Simulation summary

Within r2SCAN meta-GGA, HfMn3 (P3m1) is found to have a density of 9.16 g/cm³, an energy above competing phases of 36 meV/atom, a cohesive energy of 4.12 eV/atom and a states at Fermi level of 0.57 per eV per atom.
YHf3N4 (Cmmm) was studied in r2SCAN meta-GGA, where its volume equals 12.2 Å³/atom.
Within r2SCAN meta-GGA, TcFe3Si8 (P4/mmm, no. 123) (remark: the magnetic order is undecided) is found to have a magnetic moment of 0.00 μB/atom.
C2H6SeSCl2 (Cm, no. 8) was studied in r2SCAN+rVV10, where its formation energy equals -0.26 eV/atom.
the TiMoC2(10-14) surface (R-3m, no. 166) was studied in r2SCAN meta-GGA, where its surface energy equals 1.43 J/m2.
Sc2Ir6C (Fm-3m, no. 225) was studied in r2SCAN meta-GGA, where its calculated band gap equals 0.00 eV.
Within r2SCAN+rVV10, K2SiAs2 (Ibam, no. 72) is found to have a shear modulus of 12 GPa and a Young's modulus of 31 GPa.
Within r2SCAN+U, Li4Fe3Cr3Sb2O16 (Cm, no. 8) is found to have a volume of 10.3 Å³/atom.